compound, system, functional, Bader charge of O (ground state) [e], "Bader charge of O (with the core hole, counting its charge) [e]"
α-cristobalite SiO2(101) with 4.9 single silanols per nm², "surface O atom (bonded to H and Si, and to Hf of the adsorbate; 0.2 Å above the adsorbate-free surface's top heavy atom) beside intact adsorbed HfCl4, coverage 0.61 per nm²", r2SCAN on r2SCAN+rVV10 geometries, -1.46, -1.00